DFT results

Q: What does DFT (LDA) give for rhombohedral GaTa2C [R3m] (remark: doubtful: it includes the strain energy of another functional's geometry)?
A: The energy of formation is -0.57 eV/atom.

Q: What does r²SCAN+D3(BJ) give for trigonal InAl5As3Bi3 [P3m1] (remark: doubtful: it includes the strain energy of another functional's geometry)?
A: The energy of formation is -0.19 eV/atom.

Q: What does LAK give for rhombohedral AgAuMgBa [R3m]?
A: The energy of formation is -0.46 eV/atom.

Q: What does DFT-PBEsol give for Mg2Cu3PtZn6 [Imm2]?
A: The energy of formation is -0.20 eV/atom.

Q: What does hybrid DFT (HSE06) give for Cu2ZnPbSe4 [I-42m] (remark: doubtful: it includes the strain energy of another functional's geometry)?
A: The energy of formation is -0.42 eV/atom.

Q: What does mBEEF give for In3Al2N5 [I-4m2] (remark: doubtful: it includes the strain energy of another functional's geometry)?
A: The energy of formation is -0.58 eV/atom.

Q: What does DFT (r2SCAN) give for MoSn2Se6 [C2/m] (remark: doubtful: it includes the strain energy of another functional's geometry)?
A: The energy of formation is -0.39 eV/atom.

Q: What does RPA@r²SCAN give for tetragonal InSr2O3H [I4mm]?
A: The energy of formation is -2.08 eV/atom.

Task: estimate the hybrid DFT (HSE06) result for tetragonal ordered SrSe0.5Te0.5 [P4/mmm] (remark: doubtful: it includes the strain energy of another functional's geometry).
Answer: energy of formation -2.07 eV/atom

Task: estimate the DFT-PBEsol result for orthorhombic ordered K0.75Rb0.25Cl [Cmmm].
Answer: energy of formation -2.00 eV/atom

Q: What does MACE-MPA-0 (machine-learned potential) give for BaSrAu4O4 [I-4m2]?
A: The energy of formation is -1.20 eV/atom.

Q: What does DFT-PBEsol give for rhombohedral Ca4As2HI [R-3m]?
A: The energy of formation is -1.16 eV/atom.

Task: estimate the DFT (LDA) result for monoclinic ordered Mg0.25Cd0.75Se0.25Te0.75 [Pm] (remark: doubtful: it includes the strain energy of another functional's geometry).
Answer: energy of formation -0.50 eV/atom

Task: estimate the r²SCAN+SOC result for rhombohedral SnCaAg2Cl6 [R3].
Answer: energy of formation -1.39 eV/atom

Q: What does WC give for hexagonal ordered Mg0.5Cd1.5Pd [P6/mmm] (remark: doubtful: it includes the strain energy of another functional's geometry)?
A: The energy of formation is -0.23 eV/atom.

Task: estimate the DFT-PBEsol result for cubic AuLaNaP [F-43m].
Answer: energy of formation -0.74 eV/atom